Computed values

With HSE06, intrinsic part, bands filled at 300 K, we obtain for BiSbAs [#164] a HSE06 SHC of 607 ħ/e S/cm and a HSE06 intrinsic SHC for a spin current polarized along its flow direction of 188 ħ/e S/cm.
With HSE06, intrinsic part, bands filled at 300 K, we obtain for orthorhombic iridium monosilicide a HSE06 SHC of 129 ħ/e S/cm and a HSE06 intrinsic SHC for a spin current polarized along its flow direction of 172 ħ/e S/cm.
With HSE06, intrinsic part, bands filled at 300 K, we obtain for tungsten ditelluride [#62] a HSE06 SHC of -91 ħ/e S/cm and a HSE06 intrinsic SHC for a spin current polarized along its flow direction of 191 ħ/e S/cm.
With HSE06, intrinsic part, bands filled at 300 K, we obtain for Ca$_{3}$ThTl$_{2}$Pb$_{6}$ [#164] a HSE06 SHC of 613 ħ/e S/cm and a HSE06 intrinsic SHC for a spin current polarized along its flow direction of 302 ħ/e S/cm.